Calculated properties

rev-vdW-DF2//r2SCAN+rVV10 predicts that the reaction BH2* → BH* + H* (decomposition of an adsorbed fragment; the group's H moves to a surface Si atom that is three or more bonds from its site, and its B atom bonds to a surface Si atom that is two bonds from its site) at the two atoms of one dimer (Si-BH2 and Si-H) on otherwise bare Si(001)-(2×1) with one Ge atom immediately beneath the site (2.36 nm² supercell) (remark: not checked against measurements; the path was followed in a higher electronic state; the surface rearranged as it relaxed) has a reaction energy of -0.27 eV.
HSE06 hybrid DFT predicts that substitutional La on the Y site in Al₃YN₄ (space group No. 8) (atomically ordered alloy) has a highest stable charge of 1 e and a lowest stable charge of 0.00 e.
r2SCAN meta-GGA predicts that migration of the Ni interstitial in monoclinic hafnium oxide (path: the lowest for long-range travel within one plane, charge 0) (remark: not checked against measurements) has a migration barrier of 1.84 eV, a migration volume (positive if pressure raises the barrier) of 8.1 Å³, a slope of the migration barrier with tensile biaxial strain in the (001) plane of -118 meV/% and a slope of the migration barrier with tensile strain under uniaxial stress along [100] of -77 meV/%.
PBE0-D3(BJ)//ωB97X-D3(BJ) gives the gas-phase dissociative ionization e⁻ + GaH3(py) → GaH3⁺ (as loosely held pieces) + pyridine + 2 e⁻ (py: pyridine) (remark: not checked against measurements) a thermochemical threshold energy at 0 K of 11.05 eV.
transition-state theory on HSE06-D3(BJ)//r2SCAN+rVV10 gives the reaction Si2H6(g) + H* → SiH3* + SiH4(g) (exchange with a surface group; the molecule's Si atom gives one of its own H atoms to the leaving group, and takes the surface's) at a surface Si atom on H-covered Si(110) (1.25 nm² supercell) (remark: not checked against measurements) a log10 of the rate constant of crossing the barrier in s⁻¹ (from the adsorbed state, 800 °C) of 4.0.
LDA on r2SCAN+rVV10 geometries gives a free-standing (1̄11) slab of monoclinic (P21/c) ZrO₂ with 5 cation layers (substitutional NH on O sites, 4 per side per 44 Å² cell) (remark: not checked against measurements) a surface energy (mean of both faces, relative to the crystal and free NH3 and H2O at 0 K) of 2.84 J/m2, an energy relative to the bulk monoclinic (P21/c) phase and free NH3 and H2O at 0 K of 786.5 meV per cation and an energy change from the bare film (per O replaced by NH, taking up NH3 and giving off H2O, negative if favorable) of 1.070 eV.
r2SCAN-D4//ωB97X-D3(BJ) predicts that the reactant complex of the gas-phase reaction CH3CH2OH + SiH(NH2)3 → H2 + Si(NH2)3(OCH2CH3) (singlet; second reactant: a molecular model of a hydride on nitride; surface modeled: silicon nitride) (remark: not checked against measurements) has an enthalpy at 298 K relative to the separated reactants of -29.5 kJ/mol.
LC-ωPBE-D3(BJ)/SMD//B3LYP-D4 with no outer waters and a literature proton hydration energy predicts that the aqueous equilibrium [Ge(C3H2O4)(OH)3(H2O)]⁻ ⇌ [Ge(C3H2O4)(OH)4]²⁻ + H⁺ (ligand, in any protonation state: malonate) (remark: the same calculation in ωB97M-V/SMD missed its lab check; the method's mean absolute error on like measurements is 4.1 log units) has a pKa at 25 °C of 6.9.
transition-state theory on r2SCAN+rVV10 predicts that the reaction C5H13O2Si* + H2 → C5H14O2Si + H* at a full inhibitor layer of trimethoxy(propyl)silane (bound by Si(nPr)(OMe)3 + H* → SiC5H13O2* + CH4O; 1.6 per nm²) on amorphous Ta₂O₅ surface bearing 4.7 OH groups per nm² (1.27 nm² supercell, gas pressure 10 Pa) (remark: this method missed its lab check on layers' densities and losses; one patch of a glass that a learned potential made; the loss may only thin the layer; the slab has a lower form) has a log10 of the net rate per site in s⁻¹, ignoring competing reactions (150 °C) of -25.0, a log10 of the net rate per site in s⁻¹, ignoring competing reactions (250 °C) of -19.7, a log10 of the net rate per site in s⁻¹, ignoring competing reactions (350 °C) of -16.1 and a log10 of the net rate per site in s⁻¹, ignoring competing reactions (450 °C) of -13.5.
PBE0-D3(BJ)/SMD//B3LYP-D4 predicts that the rupture of the Si–N linkage of Si(NH₂)₂(OH)–N(SiH₃)₂ (a molecular model of silicon nitride) on reaction with the F⁻ ion in water (3 extra explicit H2O, [etchant] = 1 M, associative pathway) (remark: this method missed its lab check; the change with temperature is unreliable; ωB97M-V's Si-N barriers are far below those from measured etch rates) has a log10 of the Eyring rate per bond in s⁻¹ (80 °C, 1 mol/L of etchant) of -1.5.
PBE0-D3(BJ)//ωB97X-D3(BJ) gives the gas-phase dissociative ionization e⁻ + Ir(Me-amd)(cod) → Ir(Me-amd) + cod⁺ + 2 e⁻ (Me-amd: N,N'-dimethylacetamidinato, cod: 1,5-cyclooctadiene) (remark: not checked against measurements) a thermochemical threshold energy at 0 K of 13.44 eV.
PBEsol ΔSCF on HSE06 geometries predicts that a C atom (bonded to 3 Si at 1.78 to 1.79 Å; 0.0 Å from the defect's centre; 0.8 Å into the 4H-SiC from the interface at the C face (000-1) of 4H-SiC) at a C dangling bond (backed by three Si) (charge -1; 0.8 Å into the 4H-SiC from the interface at the C face (000-1) of 4H-SiC) in a stack of SiO₂ on the polar planes of SiC (4H polytype, model 3) (remark: atoms' shifts narrowly missed their lab check; one small model of the interface) has a core-level C 1s binding-energy shift (relative to the same atom without the defect) of -2.30 eV, an initial-state part of the C 1s shift (relative to the same atom without the defect) of -1.84 eV and a final-state (screening) part of the C 1s shift (relative to the same atom without the defect) of -0.46 eV.